| formula | symmetry | case | method | remark | result |
|---|---|---|---|---|---|
| hexagonal BaTiO3 | P63/mmc | Fe substituting for Ti (site 2 of 2), 1 in 6 | r2SCAN | - | ΔE_sub 6.59 eV |
| CSi4 | #12 | P incorporated on the Si sublattice (site 1 of 4), 4.17% P doping | PBE | - | cell length a 7.032 angstrom; lattice parameter b 2.557 angstrom; c lattice constant 16.13 angstrom; mean separation between the doped site and its nearest neighbour (NN) 1.827 angstrom; per-atom volume change ΔV/V0 0.101 % |
| ThCr2Si2-type LaCo2P2 | I4/mmm | - | SCAN | - | density of states within about 0.4 eV of the Fermi energy 0.680 states/eV per atom |
| rutile MgF2 | - | neutral F vacancy defect, 24-site supercell, μ_Mg at the Mg-rich limit | PBEsol | doubtful | formation enthalpy 1.50 eV |
| tungsten molybdenum selenide WMoSe4 | #59 | ultrathin sheet, 2-layer-thick film | HSE06 | - | ionisation energy 5.42 eV |
| LaPd2Sb2 | P4/nmm | (100) surface, 7.0 Å film | r2SCAN+rVV10 | - | work function φ 4.18 eV |
| D019 SnTi3 | - | - | PBEsol | - | V/N 17.3 A^3/atom |
| TaTiSi2 | - | (010) film, about 10 Å thick (on the ordered crystal's own axes), with V for the outermost Ta | LDA | - | work function φ 4.45 eV |